Calculated properties

gas-phase reaction Sb(SiMe3)3 + HF → Sb(SiMe3)2F + SiHMe3
functional: PBE0-D3(BJ)
magnitude of the imaginary frequency at the transition state: 869 cm^-1
transition-state F-H bond length (bond being broken): 1.465 Å
transition-state Sb-Si bond length (bond being broken): 3.033 Å
length of the incipient Si-H bond at the first-order saddle point: 1.660 Å
length of the incipient Sb-F bond at the first-order saddle point: 2.462 Å